DFT results

DFT (r2SCAN) predicts that CuCr4VOS7 (R3m) has a calculated band gap of 0.38 eV.

DFT (r2SCAN) gives Zn3CaS4 (Cmc2_1, no. 36) a volume of 20.6 Å³ per atom.

DD-r2SCANH with spin-orbit coupling predicts that B14Se5 (Cm, no. 8) has a calculated band gap of 3.19 eV.

r2SCAN+rVV10 predicts that ZnCO3·5H2O (P-1, no. 2) has an energy of formation of -1.18 eV per atom.

DFT (r2SCAN) gives BaCrRuH6 (Cc) an energy of formation of -0.32 eV per atom.

PBEsol+DMFT at 600 K, paramagnetic gives NiSiB2O6 (C2/c) (double counting: following, bands: pbesol, kelvin: 600) a gap of the paramagnet by DMFT of 5.7 eV, a paramagnet's largest lasting local moment along one axis by DMFT of 1.90 μB and a largest instantaneous local moment along one axis by DMFT of 1.92 μB.

r2SCAN+rVV10 gives RhAs4 (I222, no. 23) an energy of formation of -0.35 eV per atom.

DFT (r2SCAN) predicts that SrRh2Se4 (Pca21) has a calculated band gap of 0.00 eV.

r2SCAN+rVV10 predicts that HfC2O6 (P6_3/mmc, no. 194) has a calculated band gap of 2.87 eV.

DFT (r2SCAN) predicts that MoInO (P-3, no. 147) has an energy of formation of -0.99 eV per atom.

DFT (r2SCAN) gives Ti3Mg2 (I4/mmm, no. 139) a volume of 19.1 Å³ per atom.

DFT (r2SCAN) gives D019 Co3Ti a density of 8.01 g/cm³, an energy above competing phases of 97 meV/atom, a cohesive energy of 4.82 eV/atom and a states at Fermi level of 1.06 per eV per atom.

r2SCAN+rVV10 predicts that Ga3CrTe6 (R-3m) has a net moment of 0.33 μB per atom.

r2SCAN+U predicts that CaMn2F6 (I4/mmm) has a largest atomic moment of 4.42 μB, a magnetisation of 0.00 T and a lead of parallel spins over the best other order of -5.5 meV per magnetic atom.

DFT (r2SCAN) predicts that Fe7MnBi4BaK3O20 (Pmm2, no. 25) has a bulk modulus of 128 GPa.

r2SCAN+rVV10 gives AlSbSiO6 (P321) an energy of formation of -2.52 eV per atom.

r2SCAN+rVV10 gives CuTiO5Se (P2_1/c, no. 14) a volume of 12.2 Å³ per atom.

DFT (r2SCAN) gives TaMg3O5 (P2/c, no. 13) a calculated band gap of 1.57 eV.

r2SCAN+rVV10 gives Fe2Nb(331) (Fd-3m, no. 227) a surface energy of 3.09 J/m².

DFT (r2SCAN) gives Zr2Co2YLi3N6 (Cm, no. 8) (remark: not an altermagnet) a spin polarisation of a current along its best direction of 0.00 %, a largest altermagnetic splitting of 0.00 eV and a mean altermagnetic splitting of 0.000 eV.

r2SCAN+rVV10 gives AgAcPo2 (R-3m, no. 166) a net moment of 0.00 μB per atom.

r2SCAN+rVV10 predicts that BiAgCu (P1, no. 1) has a density of 9.73 g/cm³, an energy above competing phases of 55 meV/atom, a cohesive energy of 3.23 eV/atom and a states at Fermi level of 0.25 per eV per atom.

DFT (r2SCAN) predicts that In3Ni2Sc4Si (Pmc2_1, no. 26) has an energy of formation of -0.59 eV per atom.

DFT (r2SCAN) predicts that InNiLa3S7 (P6_3, no. 173) has a density of 4.69 g/cm³, an energy above competing phases of 93 meV/atom and a cohesive energy of 5.03 eV/atom.

r2SCAN+rVV10 gives TcCCl7 (C2/m, no. 12) a calculated band gap of 1.50 eV.

DFT (r2SCAN) gives CuIr7Th4 (R-3m, no. 166) a net moment of 0.00 μB per atom.

r2SCAN+DMFT at 600 K with a fixed double counting, paramagnetic predicts that Ti7NiN8 (P2_1/m, no. 11) (double counting: fixed, bands: r2scan, kelvin: 600) has a paramagnet's gap by DMFT of 0.0 eV.

r2SCAN+rVV10 predicts that Pt2Ga2Te5 (P3m1) has a density of 8.23 g/cm³, an energy above competing phases of 39 meV/atom, a cohesive energy of 3.84 eV/atom and a states at Fermi level of 0.35 per eV per atom.

DFT (r2SCAN) predicts that MnV5Nb2SiB4(001) (P4cc, no. 103) has a surface energy of 2.77 J/m².

DFT (r2SCAN) gives Cu5Ti6Ta6O30H (P1, no. 1) an energy of formation of -2.66 eV per atom.

hybrid DFT (HSE06) predicts that InBrF2 (Cmcm, no. 63) has a calculated least direct gap of 2.58 eV.

DFT (r2SCAN) predicts that Sc2CaSrO5 (P2_1/m, no. 11) has a density of 4.26 g/cm³, an energy above competing phases of 42 meV/atom and a cohesive energy of 6.41 eV/atom.